Calculated properties

Q: What does sX-LDA give for MgSn4Te5 (I4/m)?
A: The computed E_g is 0.2 eV.

Task: estimate the HSE06 hybrid DFT result for a (110) surface slab of BaInTaO5 (around 11 Å in thickness, indices relative to the ordered structure's axes, outermost Ba exchanged for Ca).
Answer: computed E_g 4.2 eV

Task: estimate the HISS result for the (100) surface of InTaO4 (Cmmm) (10.1 Å film).
Answer: computed E_g 1.8 eV

Q: What does HLE16 give for HfSi2C3 (Imm2)?
A: The computed E_g is 1.1 eV.

Task: estimate the HSE06 hybrid DFT result for a Mo2CoB2(100) slab (#71) (t_film = 7.9 Å).
Answer: computed E_g 0.0 eV

Task: estimate the HSE06 hybrid DFT result for a (110) film of Sc3Ru2Co (about 9 Å thick ({110} on the underlying cubic axes), with Rh for the outermost Co).
Answer: computed E_g 0.0 eV

Q: What does DFT (PBEsol) give for the (001) surface of Ti2TaSi6 (C222) (6.5 Å film)?
A: The computed E_g is 0.0 eV.

Q: What does SOGGA give for TaNi6Al (#123)?
A: The computed E_g is 0.0 eV.